[LAK on r2SCAN geometries] amorphous In-Ga-Zn oxide (In:Ga:Zn = 1:1:2), Zn atom (bonded to 4 O; 2.59 Å from the defect) at an O vacancy holding two H (charge +2; as one H on metal and a hydroxyl; the missing O was bonded to 2 In and 2 Zn; nearest metals In at 2.0 Å, Zn at 2.5 Å, In at 2.8 Å, Zn at 3.1 Å and Zn at 3.5 Å) (remark: such values missed their lab check; a learned potential made the glass): QCC C_Q for Zn-67 = -19.2 MHz
[LAK on r2SCAN geometries] amorphous InZnO_x (In/Zn = 1/3), Zn atom (bonded to 4 O; 3.90 Å from the defect) at an O vacancy holding one H (charge +1; as H on metal; the missing O was bonded to 1 In and 3 Zn; nearest metals Zn at 2.0 Å, Zn at 2.0 Å, In at 2.4 Å, Zn at 2.4 Å and Zn at 3.2 Å) (remark: such values missed their lab check; a learned potential made the glass; the sign means little, as η is near 1): QCC C_Q for Zn-67 = -16.4 MHz
[HSE06 on r2SCAN geometries] amorphous mixed oxide of indium, gallium and zinc in the atomic proportions 3:1:2, Zn atom (bonded to 4 O; 3.76 Å from the defect) at an O vacancy holding one H (charge -1; as H on metal; the missing O was bonded to 1 In, 1 Ga and 2 Zn; nearest metals Zn at 1.9 Å, Ga at 1.9 Å, Zn at 2.4 Å, In at 3.2 Å and Ga at 3.4 Å) (remark: such values missed their lab check; a learned potential made the glass; it may ionize in a larger cell; metals trap two of the electrons, and in HSE06 such forms are almost never as stable as charge +1): QCC C_Q for Zn-67 = 27.4 MHz
[LAK on r2SCAN geometries] amorphous mixed oxide of indium, gallium and zinc in the atomic proportions 10:1:1, Zn atom (bonded to 4 O at 1.91 to 2.13 Å), melt-quench model no. 1, without defects (remark: such values missed their lab check; a learned potential made the glass): QCC C_Q for Zn-67 = 29.1 MHz